N_O near the SiO$_{2}$/GaN heterointerface on the polar faces, 1.3 Å inside the a-SiO$_{2}$ layer, measured from interface 1 with the Ga-face (0001) of GaN, site bonded to 1 Ga atoms and 1 Si atoms
functional: r²SCAN
remark: one site in one model; shallow levels aren't counted; includes a wider rearrangement of the stack
lowest-energy charge state with the Fermi level at the GaN valence band edge: 3 e
q(E$_{F}$ = E$_{CBM}$), GaN: -1 e

Ga-site vacancy close to the HfO$_{2}$/GaN(0001) interface, 6.1 Å into the GaN from interface 1 (Ga-face (0001) GaN against HfO$_{2}$), site bonded to 4 N
functional: TASK
remark: one site in one model; shallow levels aren't counted; the defect moves or rebonds away from this site
lowest-energy charge state with the Fermi level at the GaN valence band edge: 3 e
q(E$_{F}$ = E$_{CBM}$), GaN: -3 e